- AgAlTeS(1 1 -1) surface (Cc), terminated by Ag over S, from the bulk band edges: r2SCAN+rVV10 electron affinity 3.58 eV
- BaHgSe2 (Pmc21), interstitial Ba: r2SCAN+rVV10 with HSE06 band edges (remark: further charges may be stable) transition level above valence band (+2/0) 0.92 eV, transition level below conduction band (+2/0) 0.65 eV